| Formula | Space group | Functional | Result |
|---|---|---|---|
| Fe2Rh3Ir3 | Pmmm | r2SCAN meta-GGA | DOS(E$_{F}$) (with SOC) 0.86 per eV per atom; cohesive energy with SOC 5.62 eV/atom |
| tetragonal La$_{4}$Ni$_{4}$Bi$_{3}$Sb$_{5}$ | P-4m2, tetragonal | r2SCAN+rVV10 | Sb 5p contribution to N(E$_{F}$) in states per eV per Sb atom 0.44 |
| monoclinic ErScO$_{2}$Se | P2$_{1}$/m, monoclinic | r2SCAN meta-GGA | valence-band separation E$_{v1}$ − E$_{v2}$ 0.29 eV |
| monoclinic Na$_{2}$LiScF$_{6}$ | P2$_{1}$/c, monoclinic | r2SCAN + SOC | spin-splitting energy ΔE (VB) 0.00 meV; k-linear spin-splitting coefficient of the valence band 0.00 eV Å; spin-orbit-induced spin splitting in the conduction band 0.00 meV; spin-splitting coefficient α for conduction electrons 0.00 eV Å |